At the r2SCAN meta-GGA level, La2Mg6Ga3 (space group P-62m) shows a Vzz(La) of -4.12 ×10²¹ V/m², an asymmetry parameter η of the La EFG tensor of 0.00, a La quadrupolar coupling magnitude of 20.5 MHz, a highest nuclear quadrupole resonance frequency of lanthanum of 4.40 MHz, a Vzz(Ga) of -3.93 ×10²¹ V/m² and an asymmetry parameter η of the Ga EFG tensor of 0.51.